* SbO(PO4) (Fddd): r2SCAN meta-GGA energy separation between the two highest valence bands 0.00 eV
* ordered Rb₁.₅K₀.₅FeO₄ (P3̄m1): HSE06 hybrid DFT calculated bandgap 3.59 eV